{"compound": "HfZrSe3Te", "space_group": "P3m1", "system": "-0.75% uniaxial strain along [1-100]", "method": "r2SCAN+D3(BJ)", "lowest optical phonon frequency at Γ (imaginary shown as negative) [cm⁻¹]": 21.65}
{"compound": "tetragonal AuPdPtTa", "space_group": "No. 119", "method": "PBEsol", "lowest optical phonon frequency at Γ (imaginary shown as negative) [cm⁻¹]": 110.0, "ab-plane electron-phonon resistivity at 300 K [μΩ cm]": 30.12, "e-ph resistivity at 300 K (I ∥ c) [μΩ cm]": 70.38, "e-ph coupling constant": 0.417, "electron MFP at 300 K [nm]": 4.922}